According to RPBE, O at the Σ9 (111)/(-1-15)[1-10] asymmetric tilt grain boundary in fcc Cu (one solute atom per 1.00 nm²) (remark: the same calculation in r2SCAN missed its lab check) has a ΔE_seg for the lowest-energy segregation site, bulk Cu interstitial reference (negative = attractive) of -0.72 eV.